| Crystal | Case | Functional | Remark | Result |
|---|---|---|---|---|
| sublimation Ga2(C5H12N3)2(NMe2)4(s) → Ga2(C5H12N3)2(NMe2)4(g) (C5H12N3 has SMILES CN(C)C(=[N-])N(C)C) | molecular crystal, space group P-1, 2 formula units per primitive cell, hypothetical packing copied from the Al analogue, an ordered model of a disordered crystal | r2SCAN-D4//rev-vdW-DF2 | the same calculation in rev-vdW-DF2 missed its lab check on differences between like compounds | static sublimation energy (no vibrations) 141.3 kJ/mol; sublimation enthalpy at 298 K (estimated as the static energy minus 2RT) 136.3 kJ/mol; D4 dispersion part of the static sublimation energy 96.4 kJ/mol |
| the sublimation 1/2 Cd2(C12H28NP2Se2)2(Me)2(s) → CdC13H31NP2Se2(g) (C12H28NP2Se2 has SMILES CC(C)P(=[Se])(N=P([Se-])(C(C)C)C(C)C)C(C)C) | molecular crystal, space group P-1, 1 formula unit per primitive cell | rev-vdW-DF2 | this method missed its lab check on differences between like compounds; this functional's sublimation energies depend on the pseudopotentials | static sublimation energy (no vibrations) 150.9 kJ/mol; sublimation enthalpy at 298 K 146.7 kJ/mol |
| solid Ta(C5H15N2Si)2(NHtBu)(NtBu) (C5H15N2Si has SMILES CN(C)[N-][Si](C)(C)C) | molecular crystal, space group P21/c, 4 formula units per primitive cell, hypothetical packing copied from the Nb analogue, an ordered model of a disordered crystal | r2SCAN+rVV10//rev-vdW-DF2 | the same calculation in rev-vdW-DF2 missed its lab check on differences between like compounds | static sublimation energy (no vibrations) 135.7 kJ/mol; sublimation enthalpy at 298 K (estimated as the static energy minus 2RT) 130.8 kJ/mol |
| solid Sr(C17H29)2(thf) (C17H29 has SMILES CC(C)(C)c1cc(C(C)(C)C)[c-](C(C)(C)C)c1) | molecular crystal, space group P21/c, 4 formula units per primitive cell, hypothetical packing copied from the Ba analogue | rev-vdW-DF2 | this method missed its lab check on differences between like compounds; this functional's sublimation energies depend on the pseudopotentials | static sublimation energy (no vibrations) 171.3 kJ/mol; sublimation enthalpy at 298 K (estimated as the static energy minus 2RT) 166.3 kJ/mol; energy to separate the crystal into unrelaxed molecules 182.7 kJ/mol; energy change of a free molecule on relaxing from its shape in the crystal -11.4 kJ/mol |
| sublimation 1/2 Ti2(C8H13O3)2(OiPr)6(s) → TiC17H34O6(g) (C8H13O3 has SMILES CC([O-])=CC(=O)OC(C)(C)C) | molecular crystal, space group P-1, 2 formula units per primitive cell, hypothetical packing copied from the Zr analogue | r2SCAN-D4//rev-vdW-DF2 | the same calculation in rev-vdW-DF2 missed its lab check on differences between like compounds | static sublimation energy (no vibrations) 122.9 kJ/mol; sublimation enthalpy at 298 K (estimated as the static energy minus 2RT) 118.0 kJ/mol |
| solid Ti(C12H21Si)2 (C12H21Si has SMILES Cc1c(C)c([Si](C)(C)C)[c-](C)c1C) | molecular crystal, space group Cmce, 2 formula units per primitive cell | r2SCAN-D4//rev-vdW-DF2 | the same calculation in rev-vdW-DF2 missed its lab check on differences between like compounds | static sublimation energy (no vibrations) 104.6 kJ/mol; sublimation enthalpy at 298 K (estimated as the static energy minus 2RT) 99.7 kJ/mol; D4 dispersion part of the static sublimation energy 88.2 kJ/mol |
| sublimation 1/2 Cd2(C7H14NS2)4(s) → CdC14H28N2S4(g) (C7H14NS2 has SMILES CC(C)N(C(=S)[S-])C(C)C) | molecular crystal, space group P21/c, 2 formula units per primitive cell | r2SCAN+rVV10//rev-vdW-DF2 | the same calculation in rev-vdW-DF2 missed its lab check on differences between like compounds | static sublimation energy (no vibrations) 188.2 kJ/mol; sublimation enthalpy at 298 K 184.9 kJ/mol |
| solid C8H24B2N2 (SMILES CC(C)(C)[NH+]1[BH2-][NH+](C(C)(C)C)[BH2-]1) | molecular crystal, space group Pbca, 4 formula units per primitive cell | r2SCAN-D4//rev-vdW-DF2 | the same calculation in rev-vdW-DF2 missed its lab check on differences between like compounds | static sublimation energy (no vibrations) 85.1 kJ/mol; sublimation enthalpy at 298 K 80.9 kJ/mol; D4 dispersion part of the static sublimation energy 50.5 kJ/mol |
| sublimation Sr2(C9H19N4)4(s) → Sr2(C9H19N4)4(g) (C9H19N4 has SMILES CC(=CC(C)=NN(C)C)[N-]N(C)C) | molecular crystal, space group P21/c, 2 formula units per primitive cell | r2SCAN-D4//rev-vdW-DF2 | the same calculation in rev-vdW-DF2 missed its lab check on differences between like compounds | static sublimation energy (no vibrations) 209.2 kJ/mol; sublimation enthalpy at 298 K (estimated as the static energy minus 2RT) 204.3 kJ/mol; D4 dispersion part of the static sublimation energy 144.0 kJ/mol |
| solid Ti(C15H21N3Si)(NMe2)2 (C15H21N3Si has SMILES Cc1c(C)c(C)[c-]([Si](C)(C)[N-]c2ncccn2)c1C) | molecular crystal, space group P21/c, 8 formula units per primitive cell | PBE0-D4//rev-vdW-DF2 | the same calculation in rev-vdW-DF2 missed its lab check on differences between like compounds | static sublimation energy (no vibrations) 115.5 kJ/mol; sublimation enthalpy at 298 K (estimated as the static energy minus 2RT) 110.6 kJ/mol; D4 dispersion part of the static sublimation energy 137.6 kJ/mol |
| sublimation 1/2 Ba2(C9H19N4)4(s) → BaC18H38N8(g) (C9H19N4 has SMILES CC(=CC(C)=NN(C)C)[N-]N(C)C) | molecular crystal, space group P-1, 1 formula unit per primitive cell | PBE0-D4//rev-vdW-DF2 | the same calculation in rev-vdW-DF2 missed its lab check on differences between like compounds | static sublimation energy (no vibrations) 160.6 kJ/mol; sublimation enthalpy at 298 K 154.0 kJ/mol |
| solid Zr(C20H29)(C7H7) (C20H29 has SMILES c1c(C2CCCC2)c[c-](C2CCCC2)c1C1CCCC1, C7H7 has SMILES C1=CC=C[CH-]C=C1) | molecular crystal, space group Pna21, 8 formula units per primitive cell, an ordered model of a disordered crystal | PBE0-D4//rev-vdW-DF2 | the same calculation in rev-vdW-DF2 missed its lab check on differences between like compounds | static sublimation energy (no vibrations) 136.7 kJ/mol; sublimation enthalpy at 298 K (estimated as the static energy minus 2RT) 131.8 kJ/mol; D4 dispersion part of the static sublimation energy 160.9 kJ/mol |
| solid Y(thd)3(C7H10N2) (C7H10N2 has SMILES CN(C)c1ccncc1) | molecular crystal, space group P21, 2 formula units per primitive cell, hypothetical packing copied from the Tb analogue | r2SCAN+rVV10//rev-vdW-DF2 | the same calculation in rev-vdW-DF2 missed its lab check on differences between like compounds | static sublimation energy (no vibrations) 222.1 kJ/mol; sublimation enthalpy at 298 K (estimated as the static energy minus 2RT) 217.2 kJ/mol |